First-principles data

AgAl3, (11-20) surface slab, approximately 10 Å thick, with Hg on the outermost Ag sites | RPBE | electronic density of states near the Fermi level (within about 0.2 eV): 0.444 states/eV per atom
BePdF6 [R-3], Cu substituting for Pd, 1 in 4 | PBE+U | total magnetic moment per cell: 2.925 μ_B | largest local magnetic moment (spin contribution): 1.111 μ_B
spinel iron(II) orthogermanate | DFT-PBEsol | net magnetization: 1.1 μB/atom
Pt2Bi3 [P63/mmc], Pb substituting for Bi (4-fold site), 16.7% Pb | DFT-PBE | electronic density of states near the Fermi level (within about 0.4 eV): 0.494 states/eV per atom
Al2CS [R3m], point defect Cl_S, 1 out of 7 | DFT (LDA) | calculated largest spacing between adjacent energy levels near the Fermi level: 0.727 eV | calculated HOMO-LUMO gap: 0.000 eV
TiW [Cmmm], Hf substituting for Ti, 1 in 16 | DFT-r2SCAN | electronic density of states near the Fermi level (within about 0.4 eV): 1.168 states/eV per atom
RbBa2PCl2 [P-6m2], (11-20) surface, 8.9 Å film | DFT-PBEsol | mean nearest-neighbour (NN) spacing: 3.064 Å | extent of the slab's atomic coordinates along the surface normal: 6.697 Å | separation of the closest pair of atoms: 3.001 Å
lithium orthogermanate [Cmcm], point defect Al_Ge, 1 out of 4 | DFT-PBEsol | calculated largest spacing between adjacent energy levels near the Fermi level: 4.126 eV | calculated HOMO-LUMO gap: 0.000 eV
In4BrCl3, two-dimensional crystal | DFT-PBEsol | electron affinity: 2.6 eV
Ag2PdO2 [Immm], point defect V_Pd⁰, 35-atom host supercell | DFT-r2SCAN | mean radial displacement of the defect's first coordination shell (positive outward): 0.255 Å | largest displacement magnitude among host-lattice atoms: 0.278 Å
GeSi5N8 [I-4], point defect Ge_Si⁰ (site 2 of 2), 28-atom host supercell | DFT-HSE06 | calculated largest spacing between adjacent energy levels near the Fermi level: 5.043 eV | calculated HOMO-LUMO gap: 5.043 eV
Ga [Cmce], (010) surface, 7.7 Å film | r2SCAN+D3(BJ) (remark: doubtful) | electronic density of states near the Fermi level (within about 0.2 eV): 0.415 states/eV per atom